Calculated properties

Formula & Symmetry & System & Functional & Remark & VBM depth below vacuum [eV] \\
\hline
In$_2$SeS & P6$_3$mc & isolated sheet, 1L nanosheet & LDA & doubtful & 6.40 \\